1. Ni7PtGeSi3 (Pm): PBE electronic density of states near the Fermi level (within about 0.4 eV) 0.401 states/eV per atom